With r²SCAN with spin–orbit coupling, we obtain for tetragonal CdSiN₂ [#122] a valence-band spin splitting of 8 meV and a conduction-band spin splitting Δc of 0.00 meV. With r²SCAN with spin–orbit coupling, we obtain for MgHfO3 [R-3] a valence-band spin splitting of 0.00 meV, a valence-band spin-splitting strength αv of 0.00 eV Å, a conduction-band spin splitting Δc of 0.00 meV and a k-linear conduction-band spin-splitting coefficient of 0.00 eV Å. Calculations on orthorhombic La₃AlO₆ [#36] with r²SCAN with spin–orbit coupling yield a valence-band spin splitting of 12 meV, a valence-band spin-splitting strength αv of 0.13 eV Å and a conduction-band spin splitting Δc of 0.00 meV. With r²SCAN with spin–orbit coupling, we obtain for orthorhombic Ag₂HgSI₂ [#36] a valence-band spin splitting of 18 meV, a conduction-band spin splitting Δc of 0.00 meV and a k-linear conduction-band spin-splitting coefficient of 0.05 eV Å. With r²SCAN with spin–orbit coupling, we obtain for tetragonal CsCaIBr₂ [#140] a valence-band spin splitting of 0.00 meV, a valence-band spin-splitting strength αv of 0.00 eV Å, a conduction-band spin splitting Δc of 0.00 meV and a k-linear conduction-band spin-splitting coefficient of 0.00 eV Å. Calculations on monoclinic ScSnF₇ [#14] with r²SCAN with spin–orbit coupling yield a valence-band spin splitting of 0.00 meV, a valence-band spin-splitting strength αv of 0.00 eV Å, a conduction-band spin splitting Δc of 0.00 meV and a k-linear conduction-band spin-splitting coefficient of 0.00 eV Å. Calculations on Ba2CeTa2N6 [I4/mmm] with r²SCAN with spin–orbit coupling yield a valence-band spin splitting of 0.00 meV, a valence-band spin-splitting strength αv of 0.00 eV Å, a conduction-band spin splitting Δc of 0.00 meV and a k-linear conduction-band spin-splitting coefficient of 0.00 eV Å. Calculations on KPdPS4 [I4/mcm] with r²SCAN with spin–orbit coupling yield a valence-band spin splitting of 0.00 meV, a valence-band spin-splitting strength αv of 0.00 eV Å, a conduction-band spin splitting Δc of 0.00 meV and a k-linear conduction-band spin-splitting coefficient of 0.00 eV Å. Calculations on tetragonal silver zinc tin sulfide (Ag₂ZnSnS₄) [#121] with r²SCAN with spin–orbit coupling yield a valence-band spin splitting of 0.00 meV, a valence-band spin-splitting strength αv of 0.06 eV Å, a conduction-band spin splitting Δc of 0.00 meV and a k-linear conduction-band spin-splitting coefficient of 0.19 eV Å. With r²SCAN with spin–orbit coupling, we obtain for trigonal CsGaHfCl₆ [#163] a valence-band spin splitting of 0.00 meV, a valence-band spin-splitting strength αv of 0.00 eV Å, a conduction-band spin splitting Δc of 0.00 meV and a k-linear conduction-band spin-splitting coefficient of 0.00 eV Å. With r²SCAN with spin–orbit coupling, we obtain for tetragonal BiCuCr₂O₈ [#119] a valence-band spin splitting of 5 meV, a valence-band spin-splitting strength αv of 0.07 eV Å and a conduction-band spin splitting Δc of 34 meV. Calculations on C19H17Cl2PPd [P-1] with r²SCAN with spin–orbit coupling yield a valence-band spin splitting of 0.00 meV, a valence-band spin-splitting strength αv of 0.00 eV Å, a conduction-band spin splitting Δc of 0.00 meV and a k-linear conduction-band spin-splitting coefficient of 0.00 eV Å. Calculations on monoclinic ordered Na₀.₇₅Li₀.₂₅AgF₂ [#12] with r²SCAN with spin–orbit coupling yield a valence-band spin splitting of 0.00 meV, a valence-band spin-splitting strength αv of 0.00 eV Å, a conduction-band spin splitting Δc of 0.00 meV and a k-linear conduction-band spin-splitting coefficient of 0.00 eV Å. With r²SCAN with spin–orbit coupling, we obtain for rhombohedral RbK₂BiCl₆ [#146] a valence-band spin splitting of 0.00 meV, a conduction-band spin splitting Δc of 24 meV and a k-linear conduction-band spin-splitting coefficient of 0.15 eV Å. With r²SCAN with spin–orbit coupling, we obtain for LiScF4 [I41/a] a valence-band spin splitting of 0.00 meV, a valence-band spin-splitting strength αv of 0.00 eV Å, a conduction-band spin splitting Δc of 0.00 meV and a k-linear conduction-band spin-splitting coefficient of 0.00 eV Å. Calculations on orthorhombic CaMg₂ZnF₈ [#65] with r²SCAN with spin–orbit coupling yield a valence-band spin splitting of 0.00 meV, a valence-band spin-splitting strength αv of 0.00 eV Å, a conduction-band spin splitting Δc of 0.00 meV and a k-linear conduction-band spin-splitting coefficient of 0.00 eV Å. With r²SCAN with spin–orbit coupling, we obtain for orthorhombic Na₅InCl₈ [#65] a valence-band spin splitting of 0.00 meV, a valence-band spin-splitting strength αv of 0.00 eV Å, a conduction-band spin splitting Δc of 0.00 meV and a k-linear conduction-band spin-splitting coefficient of 0.00 eV Å. Calculations on cristobalite-like boron phosphate with r²SCAN with spin–orbit coupling yield a valence-band spin splitting of 0.00 meV and a conduction-band spin splitting Δc of 0.00 meV. With r²SCAN with spin–orbit coupling, we obtain for SrBiBSe4 [C2/m] a valence-band spin splitting of 0.00 meV, a valence-band spin-splitting strength αv of 0.00 eV Å, a conduction-band spin splitting Δc of 0.00 meV and a k-linear conduction-band spin-splitting coefficient of 0.00 eV Å. With r²SCAN with spin–orbit coupling, we obtain for monoclinic C₁₇H₁₃N₃OS [#11] a valence-band spin splitting of 0.00 meV, a valence-band spin-splitting strength αv of 0.00 eV Å, a conduction-band spin splitting Δc of 0.00 meV and a k-linear conduction-band spin-splitting coefficient of 0.00 eV Å. With r²SCAN with spin–orbit coupling, we obtain for tetragonal LiAgCl₂ [#122] a valence-band spin splitting of 12 meV, a valence-band spin-splitting strength αv of 0.09 eV Å and a conduction-band spin splitting Δc of 0.00 meV. With r²SCAN with spin–orbit coupling, we obtain for Ba3V2Se8 [R-3m] a valence-band spin splitting of 0.00 meV, a valence-band spin-splitting strength αv of 0.00 eV Å, a conduction-band spin splitting Δc of 0.00 meV and a k-linear conduction-band spin-splitting coefficient of 0.00 eV Å. With r²SCAN with spin–orbit coupling, we obtain for monoclinic Pb₂Cd₃(SeO₃)₄I₂ [#13] a valence-band spin splitting of 0.00 meV, a valence-band spin-splitting strength αv of 0.00 eV Å, a conduction-band spin splitting Δc of 0.00 meV and a k-linear conduction-band spin-splitting coefficient of 0.00 eV Å. Calculations on orthorhombic Ba₂SrCrN₄ [#59] with r²SCAN with spin–orbit coupling yield a valence-band spin splitting of 0.00 meV, a valence-band spin-splitting strength αv of 0.00 eV Å, a conduction-band spin splitting Δc of 0.00 meV and a k-linear conduction-band spin-splitting coefficient of 0.00 eV Å.